rev-vdW-DF2//r2SCAN+rVV10 predicts that the reaction MoF6 → MoF5* + F* at a full inhibitor layer of trimethoxy(propyl)silane (bound by Si(nPr)(OMe)3 + H* → SiC5H13O2* + CH4O; 2.8 per nm²) on amorphous SiO2 with 4.1 OH per 100 Å² of surface (1.45 nm² cell) (remark: not checked against measurements; an inhibitor lifts off the surface, over an unknown barrier; an unconfirmed saddle; includes a rearrangement of the surface; one patch of a glass that a learned potential made; the slab has a lower form) has a transition-state energy (relative to the separated reactants) of 1.45 eV and an activation barrier (from the adsorbed state) of 1.66 eV.